At the HSE06 hybrid DFT level, NaLu2AuO4 (space group R-3m) shows a computed VBM–CBM gap of 3.54 eV.
At the r2SCAN meta-GGA level, Pt₃Ni₂Ca (space group P6/mmm, no. 191) shows a net spin moment of 0.00 μB per atom.